We ran r2SCAN+U on Co3O2(BO3) [P2/m, No. 10] and found that its density ρ is 5.26 g/cc, its E_compound − E_competing phases is 44 meV/atom and its DOS at the Fermi level is 0.26 per eV per atom. When TiMnH7 [R3m, No. 160] is calculated with GGA-PBE, the density ρ is 3.30 g/cc, the E_compound − E_competing phases is 138 meV/atom and the cohesive energy per atom is 2.82 eV per atom. We ran PBE+U on NiVO(PO4) [C2/c] and found that its density ρ is 4.05 g/cc. When LuPtAs [P63/mmc, No. 194] is calculated with r²SCAN, the density ρ is 12.78 g/cc, the E_compound − E_competing phases is 54 meV/atom, the cohesive energy per atom is 5.56 eV per atom and the DOS at the Fermi level is 0.20 per eV per atom. When La2SnS5 [Pbam, No. 55] is calculated with r²SCAN, the density ρ is 5.07 g/cc, the E_compound − E_competing phases is -12 meV/atom and the cohesive energy per atom is 5.02 eV per atom. We ran r²SCAN on Si2N3H [Cmc21, No. 36] and found that its density ρ is 2.74 g/cc, its E_compound − E_competing phases is -20 meV/atom and its cohesive energy per atom is 5.43 eV per atom. We ran r²SCAN on NaHgBi [P63/mmc, No. 194] and found that its density ρ is 7.56 g/cc, its cohesive energy per atom is 1.48 eV per atom and its DOS at the Fermi level is 0.06 per eV per atom. We ran r²SCAN on LiBa [Pm-3m] and found that its density ρ is 2.71 g/cc, its cohesive energy per atom is 1.79 eV per atom and its DOS at the Fermi level is 1.45 per eV per atom.